Simulation summary

compound  space group  theory  volume [Å³/atom]
Mg2Sc3Ag  P4/mmm  optB88-vdW  21.7